| formula | case | method | remark | result |
|---|---|---|---|---|
| isolated neutral Ru–W atom pair | lowest state identified, negative values mean the tungsten end is negative | scalar-relativistic r2SCAN | - | electric dipole moment μ(r = 0.35 Å) 2.74 D; electric dipole moment μ(r = 0.4 Å) -1.17 D; electric dipole moment μ(r = 0.45 Å) -2.83 D; electric dipole moment μ(r = 0.5 Å) 0.57 D; electric dipole moment μ(r = 0.6 Å) -1.86 D; electric dipole moment μ(r = 0.7 Å) 0.52 D |
| gaseous Si(NH2)(OCH3)2(CH2CH2CH3) | - | ωB97X-D3(BJ) | - | permanent electric dipole moment (μ) 0.50 D |
| gaseous P(SiH3)3 | name: tris(silyl)phosphine | ωB97M-V without VV10//ωB97X-D3(BJ) | - | magnitude of the dipole moment 0.28 D |
| gaseous [InEt]2 | - | PBE0-D3(BJ) | - | magnitude of the dipole moment 0.59 D; HOMO level -5.22 eV; calculated HOMO–LUMO gap 3.08 eV; vibrational zero-point energy 332.7 kJ/mol; standard molar entropy at 298 K 458 J/(mol K); strongest IR band position (harmonic) 536 cm-1 |
| gaseous HfFCl3 | - | PBE0-D3(BJ) | - | magnitude of the dipole moment 0.13 D; HOMO level -9.70 eV; calculated HOMO–LUMO gap 7.83 eV; vibrational zero-point energy 14.7 kJ/mol; standard molar entropy at 298 K 370 J/(mol K); strongest IR band position (harmonic) 396 cm-1 |
| isolated neutral S–Ar atom pair | lowest state identified, negative values mean the argon end is negative | scalar-relativistic r2SCAN | - | electric dipole moment μ(r = 0.15 Å) -0.62 D; electric dipole moment μ(r = 0.2 Å) -0.59 D; electric dipole moment μ(r = 0.25 Å) -0.18 D; electric dipole moment μ(r = 0.3 Å) 0.22 D; electric dipole moment μ(r = 0.35 Å) 0.57 D; electric dipole moment μ(r = 0.4 Å) 0.43 D |
| gaseous ZrI2 | - | PBE0-D3(BJ) | a ground state's spin is unsure | magnitude of the dipole moment 1.21 D; HOMO level -5.84 eV; calculated HOMO–LUMO gap 2.91 eV; vibrational zero-point energy 2.6 kJ/mol; standard molar entropy at 298 K 346 J/(mol K); strongest IR band position (harmonic) 259 cm-1 |
| gaseous In(nPr)3 | - | PBE0-D3(BJ) | - | magnitude of the dipole moment 0.22 D; HOMO level -6.38 eV; calculated HOMO–LUMO gap 5.60 eV; vibrational zero-point energy 730.9 kJ/mol; standard molar entropy at 298 K 523 J/(mol K); strongest IR band position (harmonic) 3089 cm-1 |
| gaseous InBr3(SMe2) | name: tribromo(dimethyl sulfide)indium | ωB97M-V without VV10//ωB97X-D3(BJ) | - | magnitude of the dipole moment 6.03 D |
| isolated neutral N–Tl atom pair | lowest state identified, negative values mean the thallium end is negative | scalar-relativistic r2SCAN | - | electric dipole moment μ(r = 1.1 Å) 0.92 D; electric dipole moment μ(r = 1.2 Å) 1.72 D; electric dipole moment μ(r = 1.3 Å) 2.40 D; electric dipole moment μ(r = 1.4 Å) 2.95 D; electric dipole moment μ(r = 1.5 Å) 3.40 D; electric dipole moment μ(r = 1.6 Å) 3.77 D |
| gaseous SiH3CH2 | - | ωB97X-D3(BJ) | - | permanent electric dipole moment (μ) 0.74 D |
| isolated neutral N–Os atom pair | lowest state identified, negative values mean the osmium end is negative | scalar-relativistic r2SCAN | - | electric dipole moment μ(r = 0.5 Å) -0.43 D; electric dipole moment μ(r = 0.6 Å) -5.11 D; electric dipole moment μ(r = 0.7 Å) -3.75 D; electric dipole moment μ(r = 0.8 Å) -2.98 D; electric dipole moment μ(r = 0.9 Å) -2.20 D; electric dipole moment μ(r = 1 Å) -1.34 D |
| gaseous Ir(OH)2 | name: dihydroxoiridium | ωB97M-V without VV10//ωB97X-D3(BJ) | a ground state's spin is unsure; spin-contaminated | magnitude of the dipole moment 0.03 D |
| gaseous ScCl2(NCO) | name: dichloro(isocyanato)scandium | ωB97M-V without VV10//ωB97X-D3(BJ) | - | magnitude of the dipole moment 0.51 D |
| gaseous HfCp2H2 | name: bis(cyclopentadienyl)dihydridohafnium | ωB97M-V without VV10//ωB97X-D3(BJ) | - | magnitude of the dipole moment 2.44 D |
| gaseous Mo(EtCp)(CO)2(NO) | name: dicarbonyl(ethylcyclopentadienyl)(nitrosyl)molybdenum | ωB97M-V without VV10//ωB97X-D3(BJ) | - | magnitude of the dipole moment 3.93 D |